First-principles data

Re3GeAs6 (space group I4/mmm, #139)
functional: r2SCAN+rVV10
modulus of rigidity: 124 GPa
Young modulus: 304 GPa

Rh2Mo3O12 (space group C2/c, #15)
functional: r2SCAN+U
formation energy: -1.62 eV per atom

NaBa2Y2Os6Si6 (space group I4/mmm, #139)
functional: r2SCAN
cell volume per atom: 21.8 A^3/atom

CsFeGe2O6 (space group I4_1/a, #88)
functional: r2SCAN+U
magnetic moment per atom: 0.00 μB/atom

V5Mn4Fe2 (space group P4/mmm, #123)
functional: r2SCAN
cell volume per atom: 12.9 A^3/atom

Mo3NH3 (space group P-3m1)
functional: r2SCAN
bulk elastic modulus: 255 GPa

OsAl2 (space group I4/mmm, #139)
functional: r2SCAN+rVV10
formation energy: -0.61 eV per atom

silicon disulfide (SiS2) (space group P2_1/c, #14)
functional: r2SCAN+D4
formation energy: -0.75 eV per atom
measured: SiS2 (Ibam): formation enthalpy = -250.6 kJ/mol (298 K)